| Formula | Symmetry | Case | Method | Remark | Result |
|---|---|---|---|---|---|
| wet-chemical Si-H bond oxidation by aqueous H2O2 in a SiH(SiH3)2-H cluster representing silicon | - | 1 further explicit water, etchant at 1 mol/L, multistep oxidation | ωB97M-V/C-PCM//B3LYP-D4 | this method missed its lab check | Gibbs energy of activation at 25 °C taken as the largest increase from the reactants or any preceding minimum 159.5 kJ/mol; log10 of the Eyring rate constant per bond (s⁻¹) at 25 °C and 1 M etchant -15.2 |
| gas-phase dissociation AlMe2(AsH3)⁻ (in loosely held pieces) → AlMe(AsH3) + CH3⁻ | - | - | ωB97M-V//ωB97X-D3(BJ) | not checked against measurements | 0 K dissociation energy 2.70 eV |
| regular Si-Si bond near the SiO2/Si0.75Ge0.25(001) interface with Si0.75Ge0.25 strained to Si | - | 1.5 Å into the Si0.75Ge0.25 from interface 1 | HISS | one site in one model; one charge is only metastable; the same calculation in HSE06 missed its lab check | thermodynamic charge-state transition energy (+2/0) from the valence band top of Si0.75Ge0.25 -0.78 eV |
| interstitial H near the SiO2/4H-SiC interfaces on both polar faces (model 3) | - | 5.0 Å into the amorphous SiO2 from interface 1, the Si face, (0001), of 4H-SiC against SiO2, bonded to 1 O at charge +1, bonded to 1 Si at charge -1 | HSE06 | one site in one model; a metastable level; this method missed its lab check; includes rebonding | mass-weighted structural difference between the equilibrium geometries in charge states 0 and -1 7.9 amu^½ Å |
| wurtzite GaN | P63mc | As on N's site next to Mn on Ga's site, charge +2, spin 1, about C3v symmetry, nucleus: N with 1 Mn at 1.81 Å and 3 Ga at 2.01 to 2.03 Å, 1.81 Å from the atom with the most spin, mean of 3 alike | HSE06 | - | a_iso(¹⁴N) -4.56 MHz; ¹⁴N anisotropic hyperfine constant b (A∥ = a + 2b) -2.70 MHz; C_Q(¹⁴N) 0.78 MHz; electric field gradient asymmetry parameter 0.76; Voronoi spin population of the atom -0.094 electrons; N_s↑ − N_s↓ in the atom's PAW sphere -0.005 electrons |
| cubic GaAs | F-43m, cubic | Ti_Ga substitutional defect in the Ga core of a pure-edge Lomer dislocation, Burgers vector 1/2⟨110⟩, line along ⟨110⟩, glide plane (001), core structure: 5/7 ring, one defect per 16.0 Å of line | r2SCAN | this method missed its lab check in Si; may be much too strong, as the cell's other dislocations add to the shear; the clean dislocation would itself be charged; the crystal between the cell's cores is strongly sheared | binding energy to the dislocation in charge state 0 (positive = attractive) 0.51 eV |
| Pd | Fm-3m | Ar trapped at a vacancy | PBEsol on rescaled r2SCAN geometries | not checked against measurements; run without spin, though r2SCAN would give the crystal moments; the small cell strains the interstitial, raising its energy | log₁₀(N_vac/N_host) for a trapped Ar fraction of 0.5 at T = 100 °C -75.9; log₁₀(N_vac/N_host) for a trapped Ar fraction of 0.5 at T = 400 °C -41.7; log₁₀(N_vac/N_host) for a trapped Ar fraction of 0.5 at T = 800 °C -25.8 |
| an Al vacancy near the interface of SiO2 on the polar faces of Al0.25Ga0.75N | - | 3.1 Å into the Al0.25Ga0.75N from interface 1, the metal face, (0001), of Al0.25Ga0.75N against SiO2, at a site bonded to 4 N | HSE06 | one site in one model; the defect moves or rebonds away from this site; not converged with the cell's size; this method missed its lab check | thermodynamic charge-state transition energy (+3/0) from the valence band top of Al0.25Ga0.75N 0.87 eV; E_c − E(+3/0), Al0.25Ga0.75N 2.84 eV; E_t − E_v (+3/0), a-SiO2 1.81 eV; trap depth below the conduction band of amorphous SiO2, +3/0 transition 5.66 eV |
| Ge | - | substitutional Au, at the measured lattice, charge -2, spin 1/2, about Cs symmetry, nucleus: Ge with 4 Ge at 2.45 to 2.46 Å, 2.45 Å from the atom with the most spin, mean of 2 alike | r2SCAN on HSE06 geometries | sensitive to the k-mesh; the isotropic part lacks core polarization | isotropic hyperfine coupling A_iso of the ⁷³Ge nucleus -10.5 MHz; ⁷³Ge axial hyperfine parameter b (defined by A∥ = a + 2b) -1.31 MHz |
| amorphous MgAl2O4 with one added Ni atom | - | charge +1, Fermi level at mid-gap, mean over cells' lowest sites | DD-PBE0 on r2SCAN geometries | not checked against measurements; a learned potential made the glass | insertion energy relative to an isolated Ni atom -2.80 eV |
| the reaction Pt(CH3)* → Pt* + CH3* on Pt(111) | - | - | rev-vdW-DF2 | this method puts whole depositions too far uphill | reaction energy relative to isolated adsorbed species, without coadsorbate interactions 0.22 eV |
| amorphous In-Zn mixed oxide with a molar In-to-Zn ratio of 1:2 | - | O atom (bonded to 2 In and 1 Zn at 1.98 to 2.08 Å), defect-free, quenched sample 6 | LAK on r2SCAN geometries | such values missed their lab check; a learned potential made the glass | nuclear quadrupole coupling constant C_Q of ¹⁷O -3.78 MHz |
| BN | F-43m | vanadium (V, which isn't a vacancy) on B's site, net spin 0 μB at charge +2 and 1 μB at charge +1 | HSE06 | such barriers missed their lab check, and real ones can be far lower | classical barrier to hole trapping by the defect in charge state +1, from configuration-coordinate curves 0.04 eV; Marcus barrier for hole capture in charge state +1 0.04 eV |
| beta-Ga2O3 | C2/m | Ta on Ga's site, charge +1, spin 1/2, on the Ga site with 6 O at a mean 2.00 Å, about Cs symmetry, nucleus: O with 4 Ga at 1.87 to 2.09 Å, 3.66 Å from the atom with the most spin, mean of 2 alike | HSE06 | sensitive to the k-mesh | smallest-magnitude principal value of the ¹⁷O hyperfine tensor -4.71 MHz; intermediate-magnitude principal value of the ¹⁷O hyperfine tensor -5.04 MHz; largest-magnitude principal value of the ¹⁷O hyperfine tensor -6.80 MHz; core spin-polarisation contribution to A_iso(¹⁷O) 0.41 MHz |
| amorphous In-Ga-Zn oxide (In:Ga:Zn = 3:1:1) | - | O atom (bonded to 2 In and 1 Ga; 2.80 Å from the defect) at interstitial H (charge -1; as H on metal; nearest metals Zn at 1.6 Å, In at 2.0 Å, In at 2.7 Å, Ga at 3.1 Å and In at 3.4 Å) | LAK on r2SCAN geometries | such values missed their lab check; a learned potential made the glass; usually not the lowest form at this charge | nuclear quadrupole coupling constant C_Q of ¹⁷O 4.77 MHz |
| SiH2Cl2 adsorbed on the clean TiC(100) surface | - | coverage 0.82 per nm², intact | vdW-DF2 | the same calculation in r2SCAN+rVV10 missed its lab check; at best metastable, as a reacted form is lower in r2SCAN+rVV10 | adsorption energy, negative when adsorption is favourable -0.82 eV |
| amorphous Ga-Zn mixed oxide with a molar Ga-to-Zn ratio of 2:1 | - | O atom (bonded to 3 Ga; 2.65 Å from the defect) at interstitial H (charge -1; as H on metal; nearest metals Ga at 1.6 Å, Ga at 2.0 Å, Ga at 2.5 Å, Ga at 3.1 Å and Zn at 3.4 Å) | LAK on r2SCAN geometries | such values missed their lab check; a learned potential made the glass; usually not the lowest form at this charge | nuclear quadrupole coupling constant C_Q of ¹⁷O 5.47 MHz |
| ordered Hf0.5Zr0.5O2 | Pc, monoclinic | defect pair of a Mg atom occupying a Hf lattice site and an Y atom occupying a Hf lattice site, polar orthorhombic phase, Hf and Zr in alternate (001) planes, charge 0, spin 1/2, about C1 symmetry, nucleus: Mg with 6 O at 1.98 to 2.32 Å, part of the defect, 3.04 Å from the atom with the most spin | DD-PBE0 on HSE06 geometries | a lower, rearranged state exists; the isotropic part lacks core polarization | isotropic hyperfine constant a(²⁵Mg) 0.36 MHz; anisotropic ²⁵Mg hyperfine coupling constant b (A∥ = a + 2b) -0.12 MHz |
| amorphous InGaZnO4 with a surface OH density of 6.9 nm⁻² | - | band of the Mo-O stretch of O bonded to Mo (the lower in wavenumber of 2 such; one mode per cell) at the reacting site after the step O-H* + O-MoO2Cl* → (O)2MoO2* + HCl (earlier: MoO2Cl2 binds at O-H and loses Cl as HCl), 1.2 nm² cell | rev-vdW-DF2 | such values missed their lab check in r2SCAN+rVV10; one small patch, and a learned potential made the glass; the product may have lower forms | harmonic frequency ω 895 cm-1 |
| Ta3N5 in the amorphous state | - | one He atom, at one cell's lowest site, centred 2.82 Å from the nearest atom of the undisturbed glass, closest contact He to N 2.84 Å, at rest | r2SCAN+rVV10 | a learned potential made the glass | Bader atomic charge Q(He) -0.02 e; largest single-atom displacement of the glass network 0.02 Å; glass-network distortion energy ΔE_dist 0.00 eV |
| attack of OH⁻(aq) that breaks the Al–O bond of Al(OH)2(H2O)-OSi(OH)3 (a cluster representing aluminum silicate) | - | 3 further explicit waters, etchant at 1 mol/L, hydrolysis | ωB97M-V/C-PCM//B3LYP-D4 | this method missed its lab check; includes the metal's uptake of water; the metal may hold too few waters; forms with a further bridge, which can be much lower, were left out | reactant-complex free energy at 25 °C, referenced to the free reactants -90.1 kJ/mol; free energy barrier to Al–O bond breaking measured from the isolated reactants at 25 °C -37.7 kJ/mol; Gibbs energy ΔG of the post-reactive complex relative to the reactants at infinite separation (25 °C) -70.9 kJ/mol |
| buckled-dimer Si0.5Ge0.5(100)p(2×2) surface without adsorbates | - | Ti atom (in Cl3Ti; bonded to 3 Cl, and to 2 Ge and 2 Si of the surface) of reacted TiCl4 (split into Cl3Ti (on Ge and Si) and Cl (on Si)), coverage 0.82 per nm² | HSE06 ΔSCF on r2SCAN+rVV10 geometries | not checked against measurements; one random arrangement of the alloy; other products may be lower; less sure, as electrons probably drifted into a level that the hole pulls down; less sure for a transition metal in a compound | titanium 2p3/2 core-electron binding energy shift (ΔCEBE) from Ti bonded to 4 Cl in gaseous TiCl4 -4.44 eV |
| clean (100) surface of MgO | - | recoil ejection of O from the surface, kick 50° from the outward normal at a random open azimuth to the O atom, which has 5 O-Mg bonds to the surface and is outermost, 1.41 nm² cell at 0 K, one trajectory after a recoil of 13.41 eV | r2SCAN molecular dynamics | - | largest force drawing O back toward the surface 1.98 eV/Å; vertical rise Δz of O at maximum force 2.08 Å; polar ejection angle θ as the O clears the surface 44 °; lateral translational energy of O upon detachment from the surface 1.06 eV; slab kinetic energy as the O atom clears the surface 0.97 eV; largest substrate-atom displacement u_max at the instant the emitted O gets clear 0.59 Å |
| reaction Rh(EtCp)* → Rh* + (EtCp)* on Rh(211) | - | - | harmonic transition-state theory on rev-vdW-DF2 | this method missed its lab check on barriers; an adsorbate's ring lies on the surface, and has nearly left its metal; an earlier saddle may be higher | log10 of the forward rate constant in s⁻¹ at 200 °C 6.5; log10 of the forward rate constant in s⁻¹ at 300 °C 7.6; log10 of the forward rate constant in s⁻¹ at 400 °C 8.4 |